Computed values

monoclinic GaP3N6 in C2/c | r²SCAN+rVV10 | density 3.87 g/cm³ | cohesive energy 4.83 eV/atom